adsorbate-free Rh(111), C atom (in C4H9S; bonded to 3 H and C) of reacted BuSH (split into C4H9S (on Rh) and H (on Rh)), coverage 1.01 per nm² | r²SCAN ΔSCF on r²SCAN+rVV10 geometries (remark: not checked against measurements; other products may be lower) | core-level C 1s binding-energy shift (relative to C bonded to 3 H and C in gaseous BuSH, after adding the adsorbate-free surface's work function): -1.04 eV | initial-state part of the C 1s shift (relative to C bonded to 3 H and C in gaseous BuSH, after adding the adsorbate-free surface's work function): 0.76 eV | final-state (screening) part of the C 1s shift (relative to C bonded to 3 H and C in gaseous BuSH, after adding the adsorbate-free surface's work function): -1.80 eV
reaction Sc(acac)3(g) + 3 [Al(CH3)2Cl]2(g) → Al3Sc(s) + 3 Al(acac)Cl2(g) + 4 CH3CCH(g) + 10 H2(g), acac: acetylacetonate | r²SCAN+rVV10//rev-vdW-DF2 (remark: this method missed its lab check, putting depositions too far uphill) | electronic reaction energy: 15.06 eV | reaction free energy with each gas at 1 bar (200 °C): 5.85 eV | reaction free energy with each gas at 1 bar (300 °C): 4.32 eV | reaction free energy with each gas at 1 bar (400 °C): 2.79 eV
gas-phase ion-pair formation e⁻ + EtPO3H2 → CH3CH2PO2OH⁺ (rearranged) + H⁻ + e⁻, parent molecule: ethylphosphonic acid | B2GP-PLYP-D3(BJ)//ωB97X-D3(BJ) (remark: not checked against measurements) | thermochemical threshold energy at 0 K: 11.59 eV
additional N atom in a-TaN, in one cell, at the most stable site, with nearby atoms Ta 2.05, Ta 2.07, Ta 2.16, Ta 2.22, Ta 2.34 Å away | r2SCAN (remark: a most stable site has a host atom moved to another place, and a lower one may have been missed; a learned potential made the glass) | Bader charge of N: -1.59 e | rough partial volume of N: 3.0 Å³ | largest displacement of a host atom (one of N): 2.14 Å
the reaction CH3NCC(CH2)O* → CH3NC* + CH2CO* on Ni-terminated δ-Ni2Si(100) (axes b < a < c) | rev-vdW-DF2 | C-C distance in the transition state (breaking bond): 2.10 Å | magnitude of the transition state's imaginary frequency (rigid slab): 241 cm-1 | net Bader charge on the adsorbate in the transition state: -0.47 e | zero-point correction to the forward barrier: -0.09 eV
monoclinic (P21/c) Hf0.5Zr0.5O2 with Ta on 3.12% of the cation sites and N on 1.56% of the anion sites, stress-free, one quasi-random Zr16Hf15TaO63N cell | HSE06 on r²SCAN+rVV10 geometries (remark: not checked against measurements) | highest filled level relative to the polar Pca21 phase's (aligned at the anions): -0.07 eV | lowest empty level relative to the polar Pca21 phase's (aligned at the anions): -0.12 eV
gaseous bis(acetylacetonato)platinum (Pt(acac)2), Pt atom (bonded to 4 O), isolated molecule | r²SCAN ΔSCF on r²SCAN+rVV10 geometries (remark: its lab check passed, but lacked some of these elements; less sure for a transition metal in a compound) | core-level Pt 4f7/2 binding-energy shift (relative to Pt bonded to 8 C in gaseous Pt(MeCp)Me3): -0.68 eV | initial-state part of the Pt 4f7/2 shift (relative to Pt bonded to 8 C in gaseous Pt(MeCp)Me3): -0.65 eV | final-state (screening) part of the Pt 4f7/2 shift (relative to Pt bonded to 8 C in gaseous Pt(MeCp)Me3): -0.03 eV
the reaction SiH2I* → SiHI* + H* on Si-terminated NbSi2(10-12) | optB88-vdW//rev-vdW-DF2 (remark: the same calculation in rev-vdW-DF2 missed its lab check; a bond is so stretched that an adsorbate may be little more than its pieces; further bonds break past the saddle) | activation barrier from the adsorbed reactant: 0.24 eV